Computed values

When Ti3MoSi4 in Pmmm, No. 47 (-2.25% biaxial strain in the (010) plane) is calculated with r2SCAN, the volume is 14.1 Å^3/atom.
When V3PdCu3Zn in P4mm is calculated with PBEsol, the volume is 12.7 Å^3/atom.
We ran PET-OMat-S+D3(BJ) (machine-learned potential) on Mg3H4Se5 in P-3m1, No. 164 (at 6 GPa) and found that its volume is 15.6 Å^3/atom.
We ran SevenNet-0 (machine-learned potential) on Pd3Au2CoSn2 in Pmm2, No. 25 (remark: not the ground state) and found that its volume is 16.9 Å^3/atom.
We ran LDA on KLaTi2O6 in P4/mmm (+1.5% biaxial strain in the (100) plane) and found that its volume is 11.7 Å^3/atom.
When RbMgBi in P4/nmm, No. 129 is calculated with revTPSS, the volume is 36.4 Å^3/atom.
When SnSi4C5 in P3m1, No. 156 (+0.75% biaxial strain in the (0001) plane) is calculated with GFN1-xTB (tight binding), the volume is 11.8 Å^3/atom.
When NbZrTi2O8 in Imm2 is calculated with PBE, the volume is 11.6 Å^3/atom.
When VNbO4 in I-4m2 (-1% biaxial strain in the (001) plane) is calculated with PBEsol, the volume is 11.9 Å^3/atom.
We ran PBEsol on Ni2GeSi in Pmn2_1, No. 31 (+1% uniaxial strain along [010]) and found that its volume is 12.5 Å^3/atom.
We ran vdW-DF2 on MnNiF4 in P4/nbm, No. 125 and found that its volume is 11.9 Å^3/atom.
When WMo3N4 in Cmce, No. 64 is calculated with AM05 (remark: doubtful: the cells may differ in a second way, such as a distortion that only some of them made, so their differences needn't come from the stated change), the volume is 9.8 Å^3/atom.